Simulation summary

OFR2 gives tetragonal In₃CdBa [No. 119] a density of states within about 0.2 eV of the Fermi level of 0.316 states/eV per atom.